First-principles data

dissociation of CoHF₂ into CoF₂ and H in the gas phase by B2GP-PLYP-D3(BJ)//ωB97X-D3(BJ) (remark: not checked against measurements; spin-contaminated) → dissociation energy at 0 K 0.89 eV
dissociation of CF₃O into CF₃ and O in the gas phase, parent molecule: trifluoromethoxy radical by B2GP-PLYP-D3(BJ)//ωB97X-D3(BJ) (remark: not checked against measurements) → dissociation energy at 0 K 4.05 eV